Computed values

formula & symmetry & case & theory & result \\
\hline
orthorhombic B1 Nb1 Pt1 & Cmcm & Ga-for-B substitution (Ga_B), 1 in every 10 substituted & r²SCAN & substitution energy E_sub 2.33 eV \\
Ca2Ga2Al5 & P4/mmm & neutral Al vacancy (12-fold site), 36-atom cell & r²SCAN & DOS near E_F (about ±0.4 eV) 0.316 states/eV per atom \\